Computed values

[HSE06 ΔSCF on r2SCAN+rVV10 geometries] 4H-SiC(000-1) surface with each topmost C atom capped by one H atom, O atom (in HO2; bonded to O, and to C of the surface) of reacted O2 (turned into HO2 (with H from the slab, on C)), coverage 1.02 per nm² (remark: other products may be lower; less sure, as electrons probably drifted into a level that the hole pulls down): core-level O 1s binding energy (from the vacuum level of the adsorbate-free surface, calibrated to one measured line) = 536.82 eV
[LC-ωPBE-D3(BJ)/SMD//B3LYP-D4] OH⁻-induced splitting of In(OH)2(H2O)-OIn(OH)2(H2O) (In2O3 model cluster) at its In–O bond under aqueous conditions, 3 further explicit waters, etchant at 1 mol/L, hydrolysis (remark: this method missed its lab check; the metal has fewer neighbors than in many solids, so may react far more easily than its film; the metal may hold too few waters; ωB97M-V's barriers on metals are below measured ones; forms with a further bridge, which can be much lower, were left out): Gibbs energy barrier at 25 °C (largest rise from the reactants or any minimum reached first) = 26.0 kJ/mol, log10 of the Eyring rate per bond in s⁻¹ (25 °C, 1 mol/L of etchant) = 8.2